- gas-phase conversion of InF2I to InFI2 via protonolysis by HI with release of HF: ωB97X-D3(BJ) length of the first reactant's indium–fluorine bond undergoing reaction 1.93 Å, first-reactant Mayer bond order for the In–F bond that undergoes reaction 0.88, In Hirshfeld charge (first reactant) 0.76 e, r(H-I) for the reacting bond of reactant 2 1.61 Å, second-reactant Mayer bond order for the H–I bond that undergoes reaction 0.99
- product complex for the gas-phase ligand-exchange reaction WF6 + In(CH3)3 → W(CH3)F5 + In(CH3)2F, 2S+1 = 1: ωB97X-D3(BJ) In-F internuclear distance for the bond formed in going from reactants to products 2.19 Å, In-F Mayer bond order (bond formed by the reaction) 0.28